Simulation summary

At the r2SCAN+rVV10 level, CdIn2Cl4 (I4/mmm) shows a density of 3.92 g/cm³, an energy above competing phases of 70 meV/atom and a cohesive energy of 2.82 eV/atom. At the r2SCAN meta-GGA level, ScTi3B5O (Cmcm) (no spin) shows a density of 4.55 g/cm³, a cohesive energy of 6.66 eV/atom and a states at Fermi level of 0.365 per eV per atom. At the r2SCAN+rVV10 level, Fr4HgSb2 (R-3m) shows a density of 5.72 g/cm³ and an energy above competing phases of -59 meV/atom. According to r2SCAN+rVV10, indium monobromide (InBr) (Fm-3m) has a density of 4.60 g/cm³ and a cohesive energy of 2.73 eV/atom. When InBr (orthorhombic, Cmcm) is measured, the density is 4.96 g/cm³. At the r2SCAN+rVV10 level, NiBrCl2 (P2/m) shows a density of 3.62 g/cm³, an energy above competing phases of 59 meV/atom and a cohesive energy of 3.04 eV/atom. According to r2SCAN meta-GGA, K2ZnSiTe4 (I-42m) has a density of 4.40 g/cm³, an energy above competing phases of 1 meV/atom and a cohesive energy of 2.86 eV/atom. According to r2SCAN meta-GGA, Sc3Hf6Os3PtSi (P6_3/mmc) has a density of 12.34 g/cm³, a cohesive energy of 6.69 eV/atom and a states at Fermi level of 0.495 per eV per atom. According to r2SCAN meta-GGA, strontium pentafluoroaluminate (SrAlF5) (Cmcm) has a density of 3.80 g/cm³, an energy above competing phases of 49 meV/atom and a cohesive energy of 5.40 eV/atom. At the r2SCAN meta-GGA level, Li2NiZrO4 (I-4m2) shows a density of 4.96 g/cm³, an energy above competing phases of 11 meV/atom and a cohesive energy of 5.61 eV/atom. According to DFT (PBE), Li5Co2Cr3O10 (P-1) has a density of 4.53 g/cm³, an energy above competing phases of 33 meV/atom and a cohesive energy of 4.91 eV/atom. According to r2SCAN+rVV10, PbMn2GeO6 (R3) has a density of 7.07 g/cm³, an energy above competing phases of 105 meV/atom and a cohesive energy of 4.92 eV/atom. At the r2SCAN meta-GGA level, ReB2-type manganese diboride shows a density of 5.53 g/cm³, an energy above competing phases of 107 meV/atom, a cohesive energy of 5.44 eV/atom and a states at Fermi level of 0.23 per eV per atom. Experiment gives MnB2 (hexagonal, P6/mmm) a density of 5.3 g/cm³ (298 K). According to DFT (PBE), Nb5Ir3 (P6_3/mcm) has a density of 12.46 g/cm³, an energy above competing phases of 125 meV/atom, a cohesive energy of 7.48 eV/atom and a states at Fermi level of 1.12 per eV per atom. At the r2SCAN meta-GGA level, ZnHfN2 (I-42d) shows a density of 8.40 g/cm³, an energy above competing phases of 86 meV/atom and a cohesive energy of 5.44 eV/atom. At the DFT-LDA level, Pd2PbSb (P-6m2) shows a density of 11.14 g/cm³ and a states at Fermi level of 0.49 per eV per atom. According to vdW-DF3-opt2, TaTcO4Cl4 (Amm2) has a density of 3.92 g/cm³ and an energy above competing phases of 49 meV/atom. At the DFT (PBEsol) level, NaGeO(AsO4) (C2/c) shows a density of 4.65 g/cm³. According to r2SCAN meta-GGA, Li4Mg3Hg (R3m) has a density of 3.25 g/cm³, a cohesive energy of 1.64 eV/atom and a states at Fermi level of 0.33 per eV per atom. At the r2SCAN meta-GGA level, LiCo2CrS4 (R-3m) shows a density of 3.73 g/cm³ and a cohesive energy of 4.15 eV/atom. According to r2SCAN meta-GGA, K2BaFeS4 (C2) has a density of 2.95 g/cm³, an energy above competing phases of 154 meV/atom and a cohesive energy of 3.78 eV/atom. At the r2SCAN meta-GGA level, IrBrF5 (P-1) shows a density of 4.96 g/cm³ and a cohesive energy of 3.21 eV/atom. According to r2SCAN meta-GGA, pentlandite Co8FeS8 has a density of 5.72 g/cm³, an energy above competing phases of 76 meV/atom, a cohesive energy of 4.31 eV/atom and a states at Fermi level of 0.34 per eV per atom. According to HSEsol, Li2SrAs2 (P2_1/m) has a density of 4.19 g/cm³ and an energy above competing phases of 55 meV/atom. According to r2SCAN meta-GGA, pyrochlore Y2Mo2O7 has a density of 5.91 g/cm³, an energy above competing phases of 53 meV/atom, a cohesive energy of 6.48 eV/atom and a states at Fermi level of 0.23 per eV per atom.